Computed values

a free-standing (001) slab of polar orthorhombic (Pca21) Hf$_{0.5}$Zr$_{0.5}$O$_2$ with 6 cation layers (H$_2$O coverage of 3 per 26 Å² on each side, polar axis along [001], Hf and Zr on alternating planes, faces identified by the as-cut polarization) was studied in r²SCAN+rVV10 (remark: not checked against measurements; the film left that phase as it relaxed, and what it became depends on the search; some molecules are loosely bound and turn easily; sensitive to the arrangement of H), where its vacuum level offset ΔE$_{vac}$ (positive polar face minus negative polar face) equals 0.86 eV.
a free-standing (101) slab of polar orthorhombic (Pca21) ZrO$_2$ with 8 cation layers (polar axis [001], H$_2$O-covered surfaces (1 H$_2$O/37 Å² each)) was studied in LDA on r²SCAN+rVV10 geometries (remark: not checked against measurements; it may have no barrier to the lower form; sensitive to the arrangement of H; only metastable), where its vacuum level offset ΔE$_{vac}$ (positive polar face minus negative polar face) equals -1.45 eV.